According to PBEsol on HSE06 geometries, the In–H complex (In_Hf–H_i) in monoclinic hafnium oxide (P2_1/c, monoclinic) (charge +1, spin 1/2, about C1 symmetry, nucleus: O with 3 Hf at 2.09 to 2.14 Å and 1 O at 2.32 Å, 2.32 Å from the atom with the most spin) has a ¹⁷O A_iso of -29.8 MHz, a ¹⁷O anisotropic HFCC A_aniso (A∥ = A_iso + 2A_aniso) of -48.3 MHz, a nuclear quadrupole coupling constant of ¹⁷O of -4.63 MHz and an atomic spin population (Voronoi partitioning) of 0.311 electrons. At the rev-vdW-DF2 level, the reaction AlI* + H* → Al* + HI* on Al/Cu-terminated η2-CuAl(001) (axes b < c < a) (remark: this method missed its lab check; the path's real top is probably higher; probably too high; only an estimate, as no saddle converged) shows a barrier height from the separately adsorbed reactants of 1.64 eV. At the HISS level, Zr on Al's site in α-Al2O3 (R-3c) (net spin 1 μB at charge 0 and 2 μB at charge -1) (remark: such barriers missed their lab check, and real ones can be far lower) shows an electron capture barrier E_b (classical, CCD, initial charge state q = 0) of 0.01 eV and a Marcus barrier for electron capture in charge state 0 of 0.01 eV. According to ωB97M-V//ωB97X-D3(BJ), gaseous LaCp(SH) (name: (cyclopentadienyl)(sulfanyl)lanthanum) (remark: not checked against measurements) has an adiabatic electron affinity (EA_a) of 0.80 eV. At the r2SCAN meta-GGA level, the Zn–Be complex (Zn_Ga–Be_i) in gallium nitride (charge +1, Cs symmetry, local vibrational mode: the 5th highest of 7, in a phonon gap) (remark: its lab check passed, but had no case like this) shows a wave number within the harmonic approximation of 473 cm⁻¹ and a mode wavenumber in the harmonic approximation (one N 1.75 Å from the defect's Be labelled as ¹⁵N rather than ¹⁴N) of 470 cm⁻¹. At the LAK on r²SCAN geometries level, an O atom (bonded to 1 In, 1 Ga and 1 Zn; 2.66 Å from the defect) at interstitial H (charge -1; as H on metal; nearest metals In at 1.8 Å, Ga at 2.2 Å, Ga at 2.5 Å, Ga at 2.7 Å and In at 2.8 Å) in In-Ga-Zn oxide (amorphous, 1:4:1 metal atomic ratio) (remark: such values missed their lab check; a learned potential made the glass; usually not the lowest form at this charge; includes a lasting rearrangement of the glass) shows a NQCC C_Q for ¹⁷O of 4.24 MHz. According to HSE06 hybrid DFT, Y on Ca's site next to a vacancy of Ca in CaF2 (Fm-3m) (in its lowest form at each charge) (remark: not checked against measurements) has a P_min (q = -1, E_F at VBM), lowest principal value of the elastic dipole tensor P_ij (P > 0 for expansion) of 5.4 eV, a P_2 (principal elastic dipole components ordered P_1 ≤ P_2 ≤ P_3, positive = expansive), q = -1, E_F = E_VBM of 5.6 eV and a largest eigenvalue of the defect force-dipole tensor at charge -1, with the Fermi level at the valence band edge (positive when the defect expands the lattice) of 6.2 eV. According to HSE06 on r²SCAN geometries, an O atom (bonded to 1 In and 2 Ga; 2.64 Å from the defect) at interstitial H (charge +1; as a hydroxyl; nearest metals Zn at 2.3 Å, Ga at 2.5 Å, Ga at 2.6 Å, In at 2.6 Å and In at 2.9 Å) in In-Ga-Zn oxide (amorphous, 2:1:3 metal atomic ratio) (remark: such values missed their lab check; a learned potential made the glass) has a NQCC C_Q for ¹⁷O of 4.43 MHz. At the ωB97M-V//ωB97X-D3(BJ) level, the exit-channel complex of the gas-phase SnCl2 + Al(C2H5)3 → Sn(C2H5)Cl + Al(C2H5)2Cl ligand exchange (singlet spin state) (remark: not checked against measurements) shows an enthalpy at 298 K with respect to the infinitely separated reactants of -151.5 kJ mol⁻¹. At the r²SCAN+rVV10 level, the reaction Mg-O-H* + ZnEt2 → Mg-O-ZnEt* + C2H6 (next cycle's ligand exchange; following O-H* + MgCp2 → O-Mg(C5H5)* + CpH and then O-Mg(C5H5)* + H2O → O-Mg(OH)* + CpH; the grafted Mg is bonded to two O and one OH of the surface) on α-cristobalite SiO2(101) surface with 4.9 single silanol groups/nm² (slab area 1.63 nm² per cell) (remark: other bonds change too; the starting surface has a lower form) shows a new Zn-O bond length in the product of 1.93 angstrom. At the r2SCAN meta-GGA level, an O atom (bonded to 2 Ga and 1 Zn; 2.98 Å from the defect) at an O vacancy holding one H (charge +1; as H on metal; the missing O was bonded to 3 Ga; nearest metals Ga at 1.8 Å, Ga at 2.3 Å, Ga at 3.1 Å, Zn at 3.1 Å and Ga at 3.5 Å) in amorphous gallium zinc oxide with an atomic Ga:Zn ratio of 5:1 (remark: not checked against measurements; a learned potential made the glass; without the cell's charged background, about 0.2 eV higher per unit of positive charge; with the core hole its sign may differ) shows an O 1s binding energy shift without final-state effects, relative to the O average in the defect-free film of 0.09 eV and an O 1s BE shift (initial state only, same atom, defective minus pristine) of 0.21 eV. According to r2SCAN meta-GGA, the In–N complex (In_Zn–N_Se) in zinc selenide (charge 0, C3v symmetry, atom: the defect's N, with 3 Zn and 1 In as neighbours) has an ω_E (stiffest axis, all other atoms clamped) of 528 cm⁻¹, an Einstein-oscillator wavenumber ν̃_E for one atom vibrating along its second-stiffest axis in an otherwise rigid lattice of 495 cm⁻¹ and a lowest vibrational wavenumber from the single-atom partial Hessian (all other atoms frozen) of 495 cm⁻¹. According to HSE06 on r²SCAN geometries, an O atom (neighbours In at 2.06 Å (which has 3 O), In at 2.19 Å (6 O), In at 2.20 Å (6 O); 1.71 Å from the defect) at an O vacancy with two H 4.1 and 4.2 Å away (charge 0; as two H on metals; the missing O was bonded to 4 In; the metals nearest to the vacant site are In at 2.3 Å, In at 2.6 Å, In at 2.6 Å, In at 2.8 Å and Zn at 3.0 Å) in amorphous indium zinc oxide with an atomic In:Zn ratio of 1:2 (remark: such values missed their lab check; a learned potential made the glass) has a NQCC C_Q for ¹⁷O of 4.70 MHz and a quadrupolar asymmetry of 0.71. According to ωB97M-V//ωB97X-D3(BJ), the homogeneous gas-phase protolytic reaction between Sn(CH3)4 and HCl producing Sn(CH3)3Cl and CH4 (remark: this method missed its lab check on activation energies) has a singlet TS enthalpy relative to isolated reactants (T = 298 K) of 84.9 kJ mol⁻¹. According to r2SCAN meta-GGA, an extra Pt atom in amorphous Si3N4 (Fermi level at mid-gap) (remark: not checked against measurements; a learned potential made the glass; the guest binds to a flaw of the glass in some cells) has a ground-state charge state of 0.00 e. According to r2SCAN meta-GGA, a Zn atom (bonded to 4 O; 3.69 Å from the defect) at an O vacancy (charge 0; the missing O was bonded to 1 In and 3 Zn; nearest metals Zn at 1.3 Å, Zn at 1.5 Å, Zn at 2.1 Å, In at 2.6 Å and In at 3.4 Å) in amorphous indium zinc oxide with an atomic In:Zn ratio of 1:5 (remark: not checked against measurements; a learned potential made the glass; includes a lasting rearrangement of the glass; with the core hole its sign may differ) has a Zn 1s binding energy shift without final-state effects, relative to the Zn average in the defect-free film of 0.33 eV and a Zn 1s BE shift (initial state only, same atom, defective minus pristine) of 0.24 eV. At the r2SCAN meta-GGA level, the H-decorated V_N near the interface between Al2O3 and Al0.25Ga0.75N(0001) (at a depth of 1.5 Å in Al0.25Ga0.75N, measured from interface 1 between its Ga face (0001) and Al2O3) (remark: one site in one model; the defect moves or rebonds away from this site; includes a wider rearrangement of the stack; an unsure charge correction; the passivant doesn't stay bonded at the defect; its depth differs with its charge; not checked against measurements) shows a passivation reaction energy relative to H2 molecules, with the Fermi level at Al0.25Ga0.75N midgap (negative if exothermic) of 1.08 eV. According to rev-vdW-DF2, the reaction Al(N(CH3)2)(acac)* → Al(N(CH3)2)* + acac* on Al/Ru-terminated RuAl(110) (acac: acetylacetonate) (remark: this method puts whole depositions too far uphill) has a Δ_rE for separately adsorbed species of 0.65 eV. At the HSE06 + one-dimensional multiphonon theory level, a Sc-for-Zn substitution (Sc_Zn) in zinc-blende ZnS (μ_tot(q = +1) = 0 μB, μ_tot(q = 0) = 1 μB) (remark: other routes probably dominate; such values missed their lab check badly, and real capture can be far faster) shows a direct NMP electron capture cross section, 300 K, charge state +1 of 1.3e-19 cm², a direct NMP electron capture cross section, 150 K, charge state +1 of 3.1e-19 cm², a direct NMP electron capture cross section, 450 K, charge state +1 of 7.4e-20 cm², an electron capture coefficient C_n at 300 K by direct multiphonon capture, initial charge state +1 of 3.4e-12 cm³/s and an E_σ for electron capture near 300 K, initial charge state q = +1 of -0.04 eV. At the PBEsol ΔSCF on r²SCAN+rVV10 geometries level, a Br atom (in BrSi; bonded to Si) of reacted SiBr4 (split into BrSi (on Co) and 3 × Br (on Co)) on bare Co(0001) (coverage 1.19 per nm²) (remark: not checked against measurements; other products may be lower) shows a ΔBE(Br 3d5/2) vs. Br bonded to Si in SiBr4(g) (adsorbate-free surface work function Φ added) of -2.06 eV. At the PBE0-D3(BJ)//ωB97X-D3(BJ) level, the gas-phase ligand-exchange reaction GeH2(CH2CH3)2 + Zn(C2H5)2 → GeH(CH2CH3)3 + ZnH(C2H5) (remark: not checked against measurements) shows an enthalpy change of the reaction at 298 K of -13.6 kJ mol⁻¹. According to LAK on r²SCAN geometries, an O atom (bonded to 1 In and 3 Zn; 3.89 Å from the defect) at interstitial H (charge +1; as a hydroxyl; nearest metals Zn at 2.5 Å, Zn at 2.5 Å, Zn at 2.5 Å, Zn at 2.6 Å and Zn at 2.8 Å) in In-Ga-Zn oxide (amorphous, 5:1:6 metal atomic ratio) (remark: such values missed their lab check; a learned potential made the glass; includes a lasting rearrangement of the glass) has a NQCC C_Q for ¹⁷O of -2.50 MHz. According to rev-vdW-DF2, CH3CH2CH3 on the (100) surface of iridium (remark: this method missed its lab check on binding energies) has a ΔG_ads (harmonic approximation, 200 °C, 10 Pa) of 0.61 eV, a ΔG_ads (harmonic approximation, 300 °C, 10 Pa) of 0.83 eV and a ΔG_ads (harmonic approximation, 400 °C, 10 Pa) of 1.05 eV. At the RPBE//r²SCAN+rVV10 level, the reaction O-H* + TiCp2Cl2 → O-Ti(C5H5)2Cl* + HCl (first ligand exchange) on hydroxylated TiO2 (anatase) (001), 4.7 terminal OH/nm^2 (periodic surface cell, 1.28 nm²) (remark: not checked against measurements) shows an energy of adsorption before reaction, with negative values for bound states of -0.06 eV, a net reaction energy including product desorption, from separated reactants to separated products of 0.71 eV, an E(adsorbed products) − E(separated reactants), before desorption of 0.92 eV and a product desorption energy of -0.21 eV. According to r2SCAN meta-GGA, a Pb-for-In substitution (Pb_In) in indium arsenide (in the q = +1 charge state) has an off-center displacement of Pb of 0.00 angstrom. According to RPBE on r²SCAN geometries, vacancy-mediated Li diffusion in molybdenum phosphide (P-6m2, hexagonal) (Mo sublattice, paired with V_Mo, rich limits at the elemental references or the onset of spontaneous vacancy formation, other compounds not considered) (remark: the same calculation in r2SCAN missed its lab check; a structure wasn't relaxed in its final electronic state; a saddle isn't fully relaxed; diffusion in real samples may be far faster) has a Mo-rich activation energy for diffusion via equilibrium vacancies of 5.68 eV and a P-rich activation energy for diffusion via equilibrium vacancies of 4.42 eV. According to HSE06 on r²SCAN geometries, an O atom (bonded to 2 In and 1 Ga; to 2 In and 2 Ga without the defect; 3.29 Å from the defect) at interstitial H (charge -1; as a hydroxyl; nearest metals Ga at 2.4 Å, In at 2.7 Å, In at 2.8 Å, Ga at 2.8 Å and In at 3.0 Å) in amorphous indium gallium oxide with an atomic In:Ga ratio of 2:1 (remark: such values missed their lab check; a learned potential made the glass; it may ionize in a larger cell; metals trap two of the electrons, and in HSE06 such forms are almost never as stable as charge +1) has a NQCC C_Q for ¹⁷O of 6.46 MHz. At the RPBE//rev-vdW-DF2 level, the reaction Ti(CH3)2* → Ti(CH3)* + CH3* on Si/Ti-terminated C54-TiSi2(131) (axes a < b < c) (remark: this method puts whole depositions too far uphill) shows a Δ_rE for separately adsorbed species of 0.90 eV. At the PW6B95-D3(BJ)//ωB97X-D3(BJ) level, the reactant complex of the gas-phase protolysis CuI + (CH3)3CNH2 → Cu((CH3)3CNH) + HI (singlet spin state) (remark: not checked against measurements) shows an enthalpy at 298 K with respect to the infinitely separated reactants of -161.9 kJ mol⁻¹. According to HSE06 hybrid DFT, Nb on B's site in BN (F-43m) has a most positive thermodynamically stable charge state of 2 e and a lowest thermodynamically stable charge state of 0.00 e. According to optB88-vdW//rev-vdW-DF2, H2* dissociation to 2 H* on Al3Ta(110) (Al-terminated, 10.0 C/nm² precoverage) (cell cross-section 1.4 nm^2) (remark: the same calculation in rev-vdW-DF2 missed its lab check on clean surfaces' barriers; the surface itself rearranges; the layer rearranges into a lower form than its reference; counts from the reactant's rearranged layer; may include a further rebuilding of the surface; the products may have a lower form, or attract; a lower path may have been missed) has a reverse reaction barrier with respect to separately adsorbed products of 1.18 eV. According to PBE0-D3(BJ)/SMD//B3LYP-D4, the aqueous cleavage of the Ti-N bond of Ti(OOH)(OH)2-NHTi(OH)3 (a cluster model of titanium nitride in peroxide) by HF2⁻ (3 additional explicit waters, etchant concentration 1 mol/L, via initial coordination of the entering group to the metal) (remark: this method missed its lab check; no saddle was found, so a constrained structure stands in for it; a structure keeps a stray imaginary mode; includes the metal's uptake of water; the metal may hold too few waters; forms with a further bridge, which can be much lower, were left out) has a Gibbs energy at 25 °C of the second transition state, where the titanium–nitrogen bond breaks, referenced to infinitely separated reactants of -16.9 kJ mol⁻¹.